Computed values

1. 1T-TaSe2 [P-3m1], +2% biaxial strain in the (0001) plane: rev-vdW-DF2 density of states within about 0.2 eV of the Fermi level 0.577 states/eV per atom, mean Fermi velocity 4.761 10⁵ m/s, energy relative to the unstrained cell 8.122 meV/atom, mean in-plane stress, positive in tension 2.893 GPa
2. ZrSiC2 [P63mc]: PBEsol theoretical smallest direct gap 0.843 eV